Calculated properties

ωB97M-V/SMD//B3LYP-D4 with no outer waters and a literature proton hydration energy gives [Ru(CH2N5)(H2O)5]⁺(aq) = [Ru(CH2N5)(OH)(H2O)4](aq) + H⁺(aq) (ligand, in any protonation state: 5-aminotetrazolate) (remark: this method missed its lab check; the method's mean absolute error on like measurements is 4.1 log units) a pKa at 25 °C of 10.3 and a standard Gibbs energy of reaction at 25 °C of 58.8 kJ/mol. ωB97M-V/C-PCM//B3LYP-D4 with no outer waters and a literature proton hydration energy gives the ionization of [Cd(C2H6O7P2)(H2O)4] in water to its conjugate base [Cd(C2H5O7P2)(H2O)4]⁻ and H⁺ (ligand, in any protonation state: 1-hydroxyethane-1,1-diphosphonate) (remark: the same calculation in ωB97M-V/SMD missed its lab check) a pKa at 25 °C of 7.5. PBE0-D3(BJ)/SMD//B3LYP-D4 with 12 explicit outer waters predicts that the acid dissociation [TiCl(H2O)5]²⁺ ⇌ [TiCl(OH)(H2O)4]⁺ + H⁺ in water (remark: the same calculation in ωB97M-V/SMD missed its lab check; the method's mean absolute error on like measurements is 2.2 log units) has a pKa at 25 °C of -0.6. LC-ωPBE-D3(BJ)/SMD//B3LYP-D4 with no outer waters and a literature proton hydration energy predicts that [Pb(CH2N5)(H2O)4]⁺(aq) = [Pb(CH2N5)(OH)(H2O)3](aq) + H⁺(aq) (ligand, in any protonation state: 5-aminotetrazolate) (remark: the same calculation in ωB97M-V/SMD missed its lab check; the method's mean absolute error on like measurements is 4.1 log units) has a pKa at 25 °C of 10.7. PBE0-D3(BJ)/SMD//B3LYP-D4 with no outer waters and a literature proton hydration energy gives the acid dissociation [Ni(NH2OH)(H2O)5]²⁺ ⇌ [Ni(NH2OH)(OH)(H2O)4]⁺ + H⁺ in water (ligand, in any protonation state: hydroxylamine) (remark: the same calculation in ωB97M-V/SMD missed its lab check; the method's mean absolute error on like measurements is 4.1 log units) a pKa at 25 °C of 7.2. r2SCAN-D4/SMD//B3LYP-D4 with 12 explicit outer waters predicts that the reaction [As(C2O4)(OH)4]⁻(aq) ⇌ [AsO2(C2O4)(OH)]²⁻(aq) + H2O + H⁺(aq) (ligand, in any protonation state: oxalate) (remark: the same calculation in ωB97M-V/SMD missed its lab check; the method's mean absolute error on like measurements is 2.6 log units) has a pKa at 25 °C of 6.1. DLPNO-CCSD(T)/CBS//B3LYP-D4 plus ωB97M-V/SMD solvation with no outer waters and a literature proton hydration energy gives the aqueous equilibrium [Sn(C2HO4)(H2O)3]⁺ ⇌ [Sn(C2O4)(H2O)2] + H2O + H⁺ (ligand, in any protonation state: oxalate) (remark: the same calculation in ωB97M-V/SMD missed its lab check; the method's mean absolute error on like measurements is 4.4 log units) a pKa at 25 °C of -6.9. ωB97M-V/SMD//B3LYP-D4 with 12 explicit outer waters plus a DLPNO-CCSD(T) correction found without them gives the solution-phase equilibrium [Hf(HPO4)(H2O)6]²⁺ ⇌ [Hf(HPO4)(OH)(H2O)4]⁺ + H⁺ + H2O (solvent: water) (ligand, in any protonation state: phosphate) (remark: the same calculation in ωB97M-V/SMD missed its lab check; the method's mean absolute error on like measurements is 1.9 log units) a pKa at 25 °C of 0.2. r2SCAN-D4/SMD//B3LYP-D4 with 12 explicit outer waters predicts that the solution-phase equilibrium [Bi(NO3)(H2O)7]²⁺ ⇌ [Bi(NO3)(OH)(H2O)5]⁺ + H⁺ + H2O (solvent: water) (ligand, in any protonation state: nitrate) (remark: the same calculation in ωB97M-V/SMD missed its lab check; the method's mean absolute error on like measurements is 2.6 log units; a species often fell apart among outer waters; a species may have a lower form) has a pKa at 25 °C of 2.7. PBE0-D3(BJ)/SMD//B3LYP-D4 with no outer waters and a literature proton hydration energy predicts that the aqueous equilibrium [As(C3H2O4)(OH)4]⁻ ⇌ [AsO2(C3H2O4)(OH)]²⁻ + H2O + H⁺ (ligand, in any protonation state: malonate) (remark: the same calculation in ωB97M-V/SMD missed its lab check; the method's mean absolute error on like measurements is 4.1 log units) has a pKa at 25 °C of 7.8. LC-ωPBE-D3(BJ)/SMD//B3LYP-D4 with no outer waters and a literature proton hydration energy gives the ionization of [Ru(C10H13N2O8)(H2O)] in water to its conjugate base [Ru(C10H12N2O8)(H2O)]⁻ and H⁺ (ligand, in any protonation state: ethylenediaminetetraacetate) (remark: the same calculation in ωB97M-V/SMD missed its lab check; the method's mean absolute error on like measurements is 4.1 log units) a pKa at 25 °C of 3.1. LC-ωPBE-D3(BJ)/SMD//B3LYP-D4 with no outer waters and a literature proton hydration energy gives the ionization of [Au(C3H3O4)(H2O)] in water to its conjugate base [Au(C3H3O4)(OH)]⁻ and H⁺ (ligand, in any protonation state: malonate) (remark: the same calculation in ωB97M-V/SMD missed its lab check; the method's mean absolute error on like measurements is 4.1 log units) a pKa at 25 °C of 6.2. ωB97M-V/SMD//B3LYP-D4 with 12 explicit outer waters predicts that [Mg(C6H5O2)(H2O)4]⁺(aq) = [Mg(C6H4O2)(H2O)4](aq) + H⁺(aq) (ligand, in any protonation state: catecholate) (remark: this method missed its lab check; the method's mean absolute error on like measurements is 1.6 log units) has a pKa at 25 °C of 7.1 and a standard Gibbs energy of reaction at 25 °C of 40.6 kJ/mol. ωB97M-V/SMD//B3LYP-D4 with 12 explicit outer waters plus a DLPNO-CCSD(T) correction found without them gives the reaction [MoO2(C2H3O2)(C2H4O2)(OH)(H2O)](aq) ⇌ [MoO3(C2H3O2)(C2H4O2)]⁻(aq) + H2O + H⁺(aq) (ligand, in any protonation state: acetate) (remark: the same calculation in ωB97M-V/SMD missed its lab check; the method's mean absolute error on like measurements is 1.9 log units) a pKa at 25 °C of 2.6. ωB97M-V/SMD//B3LYP-D4 with no outer waters and a literature proton hydration energy gives [Ce(C6H5O7)(H2O)5]⁺(aq) = [Ce(C6H5O7)(OH)(H2O)4](aq) + H⁺(aq) (ligand, in any protonation state: citrate) (remark: this method missed its lab check; the method's mean absolute error on like measurements is 4.1 log units) a pKa at 25 °C of 1.2 and a standard Gibbs energy of reaction at 25 °C of 7.1 kJ/mol. PBE0-D3(BJ)/SMD//B3LYP-D4 with no outer waters and a literature proton hydration energy predicts that the acid dissociation [Ca(NH2OH)(H2O)7]²⁺ ⇌ [Ca(NH2OH)(OH)(H2O)6]⁺ + H⁺ in water (ligand, in any protonation state: hydroxylamine) (remark: the same calculation in ωB97M-V/SMD missed its lab check; the method's mean absolute error on like measurements is 4.1 log units) has a pKa at 25 °C of 12.6. r2SCAN-D4/SMD//B3LYP-D4 with no outer waters and a literature proton hydration energy gives the ionization of the monoanion [Ta(C6H5O7)(OH)3]⁻ to the dianion [TaO(C6H5O7)(OH)2]²⁻ and H⁺ in aqueous media (ligand, in any protonation state: citrate) (remark: the same calculation in ωB97M-V/SMD missed its lab check; the method's mean absolute error on like measurements is 4.0 log units) a pKa at 25 °C of 7.4.